* tetragonal TaWSi₄ (space group #123): rev-vdW-DF2 mass per unit volume 9.35 g/cm³, energy relative to competing phases 32 meV atom⁻¹, Fermi-level density of states 0.20 per eV per atom
* trigonal VCuBe₄ (space group #164): r2SCAN atomic volume 9.3 Å^3/atom